DFT results

Ni5AgCu4Bi2 in Cm by HSE06 => computed band gap 0.00 eV
CoNiAgAl3 in I4/mmm, #139, I4/mmm ordering, 80% unlike pairs by PBEsol => computed band gap 0.00 eV